Calculated properties

Task: estimate the GGA-PBE result for NiAsSe (Immm) (on the lattice of NiAsTe).
Answer: computed bandgap 0.00 eV

Q: What does HSE03 give for calcium orthogermanate (P6$_3$mc)?
A: The computed bandgap is 4.23 eV.